Calculations on MgSbSe3 (space group R-3, No. 148) with PBE+D3 yield an electron band mass of 0.50 mₑ.
With LDA, we obtain for Cs2AgGaCl6 (space group P-3m1) an electron band mass of 0.64 mₑ.
Calculations on NaLiSeS (space group P3m1, No. 156) with PBE+D3(BJ) yield an electron band mass of 0.35 mₑ.
With PBEsol, we obtain for Ga2Al2GeO8 (space group C2/m, No. 12) an electron band mass of 0.33 mₑ.
With PBE, we obtain for ScIn2N3 (space group Cc, No. 9) an electron band mass of 0.27 mₑ.
Calculations on a sheet of Al2TeSe with LDA yield an electron band mass of 0.41 mₑ.
With PBE, we obtain for Zn4Se2STe (space group Pmm2, No. 25) an electron band mass of 0.10 mₑ.
Calculations on CdCN2 (space group C2/m) with mBJ (remark: doubtful) yield an electron band mass of 0.80 mₑ.